Simulation summary

- hexagonal Sr₂Au₃Ga₆ intermetallic in P6̄2m, hexagonal: r2SCAN meta-GGA first-neighbor distance r(Ga–Ga) 2.57 Å, distance between the nearest gold and gallium atoms 2.59 Å, distance between the nearest strontium and gold atoms 3.32 Å
- monoclinic Na₂CaP₂S₆·8H₂O in C2/c, monoclinic: r2SCAN+rVV10 CBM effective mass 1.10 mₑ